As measured, Si (Fd-3m) has a thermal conductivity of 1.48 W/(cm K) (diamond, 300 K). With r²SCAN + Boltzmann transport (3- and 4-phonon and isotope scattering), we obtain for Si-I (remark: only informally compared with measurements) a phonon thermal conductivity at 200 K of 296 W m-1 K-1, a phonon thermal conductivity at 300 K of 165 W m-1 K-1, a phonon thermal conductivity at 400 K of 114 W m-1 K-1 and a phonon thermal conductivity at 600 K of 69.4 W m-1 K-1.
With PBEsol (partly with r²SCAN force constants) + T-matrix and Boltzmann transport, we obtain for a Sn atom occupying a Si lattice site (Sn(Si)) in beta-N4Si3 (P63/m) (neutral, 1e20 defects/cm³, averaged over directions) (remark: the same calculation in r2SCAN missed its lab check; may not be converged in the phonon mesh; this method makes the pure crystal's conductivity far too high) a phonon thermal conductivity at 200 K of 75.7 W m-1 K-1, a phonon thermal conductivity at 400 K of 47.6 W m-1 K-1 and a phonon thermal conductivity at 600 K of 35.3 W m-1 K-1.
With PBEsol (partly with r²SCAN force constants) + T-matrix and Boltzmann transport, we obtain for a Ca atom occupying a Hf lattice site (Ca(Hf)) in baddeleyite-type HfO2 (charge -2, no free-carrier scattering, 1e20 defects/cm³, averaged over directions) (remark: the same calculation in r2SCAN missed its lab check on dopants that give free carriers; the defect's scattering is probably a little low; the host's anharmonic force constants fit less well than usual) a phonon thermal conductivity at 200 K of 17.8 W m-1 K-1, a phonon thermal conductivity at 400 K of 8.70 W m-1 K-1 and a phonon thermal conductivity at 600 K of 5.97 W m-1 K-1.
Calculations on C on O's site in β-Ga2O3 (C2/m) (threefold (two tetrahedral Ga neighbors) O site, neutral, C relaxed off the site, 1e20 defects/cm³, averaged over directions) with HSE06 (partly with r²SCAN force constants) + T-matrix and Boltzmann transport (remark: the same calculation in r2SCAN missed its lab check) yield a phonon thermal conductivity at 200 K of 23.2 W m-1 K-1, a phonon thermal conductivity at 400 K of 10.8 W m-1 K-1 and a phonon thermal conductivity at 600 K of 7.18 W m-1 K-1.
Calculations on a Nb atom occupying a Ga lattice site (Nb(Ga)) in GaInO4Zn (R3m) (ordered model, charge +2, no free-carrier scattering, 1e20 defects/cm³, averaged over directions) with HSE06 (partly with r²SCAN force constants) + T-matrix and Boltzmann transport (remark: the same calculation in r2SCAN missed its lab check on dopants that give free carriers; the defect's scattering is probably a little low; the real, disordered material conducts heat much less well) yield a phonon thermal conductivity at 200 K of 37.6 W m-1 K-1, a phonon thermal conductivity at 400 K of 16.3 W m-1 K-1 and a phonon thermal conductivity at 600 K of 10.5 W m-1 K-1.
Calculations on a S atom occupying an O lattice site (S(O)) in corundum (Al2O3) (neutral, 1e20 defects/cm³, averaged over directions) with PBEsol (partly with r²SCAN force constants) + T-matrix and Boltzmann transport (remark: the same calculation in r2SCAN missed its lab check) yield a phonon thermal conductivity at 200 K of 54.8 W m-1 K-1, a phonon thermal conductivity at 400 K of 22.4 W m-1 K-1 and a phonon thermal conductivity at 600 K of 14.8 W m-1 K-1.
Measurements on MgO (Fm-3m) find a thermal conductivity of 36 W/(m K) (approximate value). With HSE06 (partly with r²SCAN force constants) + Boltzmann transport (3- and 4-phonon and isotope scattering), we obtain for MgO (Fm-3m) (remark: not checked against measurements) a phonon thermal conductivity at 200 K of 90.2 W m-1 K-1, a phonon thermal conductivity at 300 K of 54.9 W m-1 K-1, a phonon thermal conductivity at 400 K of 39.2 W m-1 K-1 and a phonon thermal conductivity at 600 K of 24.1 W m-1 K-1.
With r²SCAN + T-matrix and Boltzmann transport, we obtain for a Fe atom occupying a C lattice site (Fe(C)) in 3C-CSi (F-43m) (charge +1, 1 unpaired electron, Fe relaxed off the site, like an interstitial beside a vacancy, no free-carrier scattering, 1e20 defects/cm³) (remark: this method missed its lab check on dopants that give free carriers; the defect's scattering is probably a little low; leaves out scattering by the defect's spin or reorientation; may not be converged in the phonon mesh) a phonon thermal conductivity at 200 K of 239 W m-1 K-1, a phonon thermal conductivity at 400 K of 143 W m-1 K-1 and a phonon thermal conductivity at 600 K of 106 W m-1 K-1.
Calculations on interstitial O (O(i)) in wurtzite AlN (neutral, 1e20 defects/cm³, averaged over directions) with r²SCAN + T-matrix and Boltzmann transport (remark: this method missed its lab check) yield a phonon thermal conductivity at 200 K of 302 W m-1 K-1, a phonon thermal conductivity at 400 K of 143 W m-1 K-1 and a phonon thermal conductivity at 600 K of 96.6 W m-1 K-1.
With r²SCAN + T-matrix and Boltzmann transport, we obtain for a Sc atom occupying an In lattice site (Sc(In)) in bixbyite In2O3 (Ia-3) (C2-symmetric In site, neutral, 1e20 defects/cm³) (remark: this method missed its lab check) a phonon thermal conductivity at 200 K of 22.1 W m-1 K-1, a phonon thermal conductivity at 400 K of 9.44 W m-1 K-1 and a phonon thermal conductivity at 600 K of 6.25 W m-1 K-1.
With r²SCAN + T-matrix and Boltzmann transport, we obtain for a Be atom occupying a Ga lattice site (Be(Ga)) in cubic AsGa (charge -1, no free-carrier scattering, 1e20 defects/cm³) (remark: this method missed its lab check on dopants that give free carriers; the defect's scattering is probably a little low) a phonon thermal conductivity at 200 K of 49.0 W m-1 K-1, a phonon thermal conductivity at 400 K of 24.9 W m-1 K-1 and a phonon thermal conductivity at 600 K of 16.5 W m-1 K-1.
With r²SCAN + T-matrix and Boltzmann transport, we obtain for an Ir atom occupying a Ga lattice site (Ir(Ga)) in wurtzite GaN (charge +2, no free-carrier scattering, 1e20 defects/cm³, averaged over directions) (remark: this method missed its lab check on dopants that give free carriers; the defect's scattering is probably a little low) a phonon thermal conductivity at 200 K of 117 W m-1 K-1, a phonon thermal conductivity at 400 K of 69.0 W m-1 K-1 and a phonon thermal conductivity at 600 K of 51.8 W m-1 K-1.
Calculations on a Se atom occupying a Ge lattice site (Se(Ge)) in zinc-blende GeSi (ordered model, charge +2, no free-carrier scattering, 1e20 defects/cm³) with PBEsol (partly with r²SCAN force constants) + T-matrix and Boltzmann transport (remark: the same calculation in r2SCAN missed its lab check on dopants that give free carriers; from a small supercell, whose images affect the defect strongly; the real, disordered material conducts heat much less well) yield a phonon thermal conductivity at 200 K of 124 W m-1 K-1, a phonon thermal conductivity at 400 K of 63.9 W m-1 K-1 and a phonon thermal conductivity at 600 K of 42.3 W m-1 K-1.
With PBEsol (partly with r²SCAN force constants) + T-matrix and Boltzmann transport, we obtain for interstitial Li (Li(i)) in diamond-cubic Ge (Fd-3m) (charge +1, no free-carrier scattering, 1e20 defects/cm³) (remark: the same calculation in r2SCAN missed its lab check on dopants that give free carriers; the host's gap nearly or wholly closes in this functional) a phonon thermal conductivity at 200 K of 70.2 W m-1 K-1, a phonon thermal conductivity at 400 K of 33.4 W m-1 K-1 and a phonon thermal conductivity at 600 K of 21.2 W m-1 K-1.
Calculations on a Ni atom occupying a B lattice site (Ni(B)) in c-BN (neutral, 3 unpaired electrons, 1e20 defects/cm³) with r²SCAN + T-matrix and Boltzmann transport (remark: this method missed its lab check; leaves out scattering by the defect's spin or reorientation) yield a phonon thermal conductivity at 200 K of 554 W m-1 K-1, a phonon thermal conductivity at 400 K of 315 W m-1 K-1 and a phonon thermal conductivity at 600 K of 264 W m-1 K-1.
With HSE06 (partly with r²SCAN force constants) + T-matrix and Boltzmann transport, we obtain for an O atom occupying a P lattice site (O(P)) in cubic InP (F-43m) (neutral, 1 unpaired electron, 1e20 defects/cm³) (remark: the same calculation in r2SCAN missed its lab check; leaves out scattering by the defect's spin or reorientation) a phonon thermal conductivity at 200 K of 69.7 W m-1 K-1, a phonon thermal conductivity at 400 K of 35.4 W m-1 K-1 and a phonon thermal conductivity at 600 K of 22.7 W m-1 K-1.
With PBEsol (partly with r²SCAN force constants) + T-matrix and Boltzmann transport, we obtain for a N atom occupying an O lattice site (N(O)) in wurtzite BeO (P63mc) (charge -1, no free-carrier scattering, 1e20 defects/cm³, averaged over directions) (remark: the same calculation in r2SCAN missed its lab check on dopants that give free carriers; the defect's scattering is probably a little low; the change in the bonds probably reaches beyond the atoms calculated) a phonon thermal conductivity at 200 K of 597 W m-1 K-1, a phonon thermal conductivity at 400 K of 220 W m-1 K-1 and a phonon thermal conductivity at 600 K of 133 W m-1 K-1.
With r²SCAN + T-matrix and Boltzmann transport, we obtain for Zn on Cd's site in zinc-blende CdTe (F-43m) (neutral, 1e20 defects/cm³) (remark: this method missed its lab check; a lower structure may have been missed; this charge state may not be the stable one) a phonon thermal conductivity at 200 K of 8.82 W m-1 K-1, a phonon thermal conductivity at 400 K of 3.96 W m-1 K-1 and a phonon thermal conductivity at 600 K of 2.36 W m-1 K-1.
With r²SCAN + T-matrix and Boltzmann transport, we obtain for Ti at a substitutional site (Ti(C)) in diamond (C) (neutral, 1e20 defects/cm³) (remark: this method missed its lab check) a phonon thermal conductivity at 200 K of 1040 W m-1 K-1, a phonon thermal conductivity at 400 K of 444 W m-1 K-1 and a phonon thermal conductivity at 600 K of 377 W m-1 K-1.
With r²SCAN + T-matrix and Boltzmann transport, we obtain for an Al atom occupying an In lattice site (Al(In)) in zinc-blende AsIn (neutral, 1e20 defects/cm³) (remark: this method missed its lab check; the host's gap nearly or wholly closes in this functional) a phonon thermal conductivity at 200 K of 27.1 W m-1 K-1, a phonon thermal conductivity at 400 K of 13.6 W m-1 K-1 and a phonon thermal conductivity at 600 K of 8.67 W m-1 K-1.
With r²SCAN + T-matrix and Boltzmann transport, we obtain for a vacancy on the Zr sublattice of monoclinic O2Zr (charge -4, no free-carrier scattering, 1e20 defects/cm³, averaged over directions) (remark: this method missed its lab check on dopants that give free carriers; the defect's scattering is probably a little low; the change in the bonds probably reaches beyond the atoms calculated; the host's anharmonic force constants fit less well than usual; a lower structure may have been missed; this charge state may not be the stable one) a phonon thermal conductivity at 200 K of 9.27 W m-1 K-1, a phonon thermal conductivity at 400 K of 5.89 W m-1 K-1 and a phonon thermal conductivity at 600 K of 4.49 W m-1 K-1.
With PBEsol (partly with r²SCAN force constants) + T-matrix and Boltzmann transport, we obtain for a H atom occupying a P lattice site (H(P)) in zinc-blende BP (neutral, H relaxed off the site, 1e20 defects/cm³) (remark: the same calculation in r2SCAN missed its lab check; from a small supercell, whose images affect the defect strongly) a phonon thermal conductivity at 200 K of 234 W m-1 K-1, a phonon thermal conductivity at 400 K of 116 W m-1 K-1 and a phonon thermal conductivity at 600 K of 84.7 W m-1 K-1.
With r²SCAN + T-matrix and Boltzmann transport, we obtain for a Ni atom occupying a B lattice site (Ni(B)) in cubic AsB (charge -1, 2 unpaired electrons, no free-carrier scattering, 1e20 defects/cm³) (remark: this method missed its lab check on dopants that give free carriers; leaves out scattering by the defect's spin or reorientation) a phonon thermal conductivity at 200 K of 98.5 W m-1 K-1, a phonon thermal conductivity at 400 K of 83.9 W m-1 K-1 and a phonon thermal conductivity at 600 K of 73.2 W m-1 K-1.
With r²SCAN + T-matrix and Boltzmann transport, we obtain for C on Ga's site in zinc-blende GaP (F-43m) (charge -1, C relaxed off the site, no free-carrier scattering, 1e20 defects/cm³) (remark: this method missed its lab check on dopants that give free carriers; the defect's scattering is probably a little low) a phonon thermal conductivity at 200 K of 57.4 W m-1 K-1, a phonon thermal conductivity at 400 K of 32.7 W m-1 K-1 and a phonon thermal conductivity at 600 K of 23.7 W m-1 K-1.